| Formula | System | Functional | Remark | log10 of the equilibrium fractional coverage by the intact molecule at 250 °C, ignoring reactions |
|---|---|---|---|---|
| non-crystalline SiO₂ with 4.1 surface OH groups per square nanometer | Si2Cl6 adsorbed, in-plane cell area 1.45 nm², pressure of the gas 10 Pa | transition-state theory on HSE06-D3(BJ)//r²SCAN+rVV10 | not checked against measurements; one patch of a glass that a learned potential made; the slab has a lower form | -4.6 |
| clean (101̄0) surface of ruthenium | HfCl4 adsorbed, in-plane cell area 0.92 nm², pressure of the gas 10 Pa | transition-state theory on optB88-vdW//r²SCAN+rVV10 | not checked against measurements; its electronic state is in doubt; r2SCAN+rVV10's magnetism here may be an artefact | 0.0 |